Simulation summary

α-TeVO4 | HSE | magnetization M 0.17 μB/atom